| crystal | space group | case | theory | remark | result |
|---|---|---|---|---|---|
| ZnCd$_7$SeTe$_7$ | Pmm2 | - | DFT (PBEsol) | - | heat of formation -0.39 eV per atom |
| CrRh$_3$ | P-6m2 | Ni$_\text{Rh}$ defect (next to 3 Cr and 9 Rh), 1 in 27 | r2SCAN meta-GGA | - | cell length a 2.664 angstrom; c-axis length 8.510 angstrom; average of the 12 shortest interatomic distances from the doping site 2.626 angstrom; relative change in volume per atom -0.618 % |
| Hf3PTe3 | P21/m | (010) surface, 9.6 Å film | HSE06 hybrid DFT | - | vacuum work function 4.14 eV |
| Sr$_2$Zn$_4$AlGe$_3$ | P-4m2 | Va$_\text{Ge}^{×}$ defect (4-fold site), 30-atom cell | r2SCAN meta-GGA | - | mean radial shift ⟨Δr⟩ of the defect's first neighbours (negative if inward) -0.031 angstrom; maximum host-atom displacement 0.084 angstrom |
| CuFeSb | - | (11-20) surface slab, about 8 Å thick, with Ag for the outermost Cu | HSE06 hybrid DFT | - | theoretical VBM–CBM gap 0.00 eV |
| Hf$_2$TiMoSi$_2$ | P2$_1$/m | - | PET-MAD-S 1.6 (machine-learned potential) | - | lowest ω$_{opt}$(Γ) (< 0 if imaginary) 88.43 cm⁻¹ |
| In$_2$Al$_4$N$_3$P$_3$ | P1 | Va$_\text{Al}^{×}$ defect (site 1 of 4), 24-atom cell, from the pure elements | r2SCAN meta-GGA | - | formation enthalpy 1.22 eV |
| RaSr3S4 | Cmmm | - | PET-MAD-S 1.6 (machine-learned potential) | - | heat of formation -2.41 eV per atom |
| (11-20) CdZn$_2$S$_2$Te surface | P3m1 | 10.2 Å film | DFT (PBEsol) | - | theoretical VBM–CBM gap 1.36 eV |
| (0 1 0) Sr$_3$Al$_2$Si$_2$ surface | Immm | 9.5 Å film | r2SCAN meta-GGA | - | nearest-neighbor distance averaged over all atoms 2.807 angstrom; extent of the slab's atomic coordinates along the surface normal 7.681 angstrom; minimum distance between any two atoms 2.473 angstrom |
| (0 1 0) Sr$_2$Ag$_2$Ge surface | C2/c | 11.9 Å film | HSEsol | doubtful: it includes the strain energy of another functional's geometry | surface energy γ 0.74 J/m^2 |
| SnSi$_5$ | P1 | - | evGW0@r2SCAN | - | theoretical largest gap near E$_F$ 0.572 eV; theoretical highest occupied to lowest unoccupied eigenvalue gap 0.572 eV |
| WSn3S4Se4 | R3m | Cl substituting for S (next to 3 Sn), 1 in 8 | HISS | doubtful: the average over energy may be far from the value at the Fermi level itself, and can even change the other way | density of states within about 0.4 eV of the Fermi energy 0.222 states/eV per atom |
| (1 0 0) NbPd$_4$ surface | I4/m | 15.6 Å film | DFT-LDA | - | vacuum work function 4.81 eV |
| (11-20) Ca$_2$LaN$_2$ surface | R-3m | 5.5 Å film | HSE06 hybrid DFT | doubtful: it includes the strain energy of another functional's geometry | surface energy γ 1.09 J/m^2 |
| Fe$_3$Ni | P2/m | Co$_\text{Fe}$ defect (8-fold site), 4.17% Co | DFT (PBEsol) | - | density of states within about 0.4 eV of the Fermi energy 1.036 states/eV per atom; spin polarisation in the vicinity of the Fermi level -29.82 %; total spin magnetic moment of the cell 64.41 μ_B; largest atomic spin magnetic moment 2.544 μ_B |
| Pb4S2SeTe | C2/m | (100) surface, 21.1 Å film | r2SCAN meta-GGA | - | ionisation energy 5.23 eV |
| Al5PSb4 | R3m | - | PET-OMAD-S+D3(BJ) (machine-learned potential) | - | K$_0$ 59 GPa |
| Re2STe3 | P-1 | sheet, 1 layer | r2SCAN+D3(BJ)-ATM | - | heat of formation -0.23 eV per atom |
| Sc$_4$Pd$_2$AgIn | R-3m | H$_\text{i}^{×}$ defect, 32-atom cell | HSE06 hybrid DFT | - | density of states within about 0.4 eV of the Fermi energy 0.509 states/eV per atom |
| ZnAs2 | P21/c | (001) surface, 7.8 Å film | HSE12 | - | electron affinity 3.54 eV |
| L12 NbRu$_3$ | - | - | r2SCAN meta-GGA | - | cell length a 3.872 angstrom |
| VNi$_5$ | Cmmm | - | r2SCAN+rVV10 | - | volume 10.6 Å³ per atom |
| CaNi$_3$Si$_2$ | P6/mmm | Sr$_\text{Ca}$ defect, 1 in 6 | rMS-RPBEl | doubtful: it includes the strain energy of another functional's geometry | substitution energy E$_{sub}$ 0.71 eV |